First-principles data

| Compound | Symmetry | Theory | Hyperbolic bandwidth [eV] | Mean interband ε″ (800–2500 nm) |
|---|---|---|---|---|
| GaAu3Ba2 | Fmmm | DFT-r2SCAN | 0.00 | 25 |
| Zn3Au4Sc2 | C2/m | DFT-r2SCAN | 0.00 | 46 |
| Al3AuNb12 | Pmmm | DFT-r2SCAN | 0.00 | 57 |
| AgPtLa2Ge4 | Amm2 | DFT-r2SCAN | 0.00 | 40 |
| ZnZr2Hf | P4/mmm | DFT-r2SCAN | 0.00 | 33 |
| LaPt2Zn | Pmmn | DFT-r2SCAN | 0.31 | 25 |
| Ca3Ni6Cu2Al | R-3m | DFT-r2SCAN | 0.00 | 44 |
| YIr4Ga6 | P-6m2 | DFT-r2SCAN | 0.00 | 46 |
| Ca3Pd2Au | Cmmm | DFT-r2SCAN | 0.00 | 32 |
| Y3Zn2Al9 | Immm | DFT-r2SCAN | 0.00 | 47 |
| Sn2ZnIr2 | Immm | DFT-r2SCAN | 0.00 | 30 |
| In2Pd2La | P21/m | DFT-r2SCAN | 0.00 | 40 |